Simulation summary

Sr2PtNiO6 (R-3), -0.5% biaxial strain in the (11-20) plane
functional: HSE06 hybrid DFT
calculated E_g (direct): 0.899 eV

CuGaTi2O6 (R3), -1.2% biaxial strain in the (10-10) plane
functional: HSE06 hybrid DFT
calculated E_g (direct): 2.112 eV

SnRb2H5F (I4mm), under uniaxial strain of +2.25% in the [100] direction, other dimensions fixed
functional: r2SCAN meta-GGA
calculated E_g (direct): 2.638 eV

GaSeBr7 (Pc), uniaxially strained by +1% along [100]
functional: GW (G₀W₀@PBEsol)
calculated E_g (direct): 3.828 eV

In3Ga2AlP6 (Pm), +2.25% shear strain between [010] and [100]
functional: GGA-PBEsol
calculated E_g (direct): 1.071 eV

PdGeS2Se (C2/m), under biaxial strain of +1.5% in the (010) plane
functional: HSE06 hybrid DFT
calculated E_g (direct): 2.378 eV

C4H10N2O4 (P21/c)
functional: sX-LDA
remark: doubtful: the result may have an error that comes from the set-up or the analysis
calculated E_g (direct): 4.623 eV

ZrSrF6 (R-3)
functional: r2SCANh
calculated E_g (direct): 8.938 eV

Ca3GeO5 (P-43m), under biaxial strain of -0.5% in the (001) plane
functional: vdW-DF2
calculated E_g (direct): 2.362 eV

Al3Ga3P4N2 (P3m1), under biaxial strain of -2.4% in the (11-20) plane
functional: PBE0
calculated E_g (direct): 1.382 eV
strain-induced change in total energy: 15.25 meV/atom
average in-plane stress (tensile positive): -6.012 GPa

AlGa4InN6 (P3)
functional: HSE12s
calculated E_g (direct): 3.198 eV
median optical transition energy: 9.109 eV

LiAs3O8 (C2/m)
functional: HSE06 hybrid DFT
calculated E_g (direct): 3.172 eV

SrSnHf2O6 (P4/mmm)
functional: rev-vdW-DF2
calculated E_g (direct): 3.067 eV

C12H12N2Te2 (P-1)
functional: r2SCAN+D3(BJ)-ATM+SOC
calculated E_g (direct): 1.572 eV

IrSr2H5 (I4mm)
functional: HSE06 hybrid DFT
calculated E_g (direct): 1.240 eV

C10H16N4O4 (P21/c), at 1 GPa
functional: HSE06+D3(BJ)
calculated E_g (direct): 4.935 eV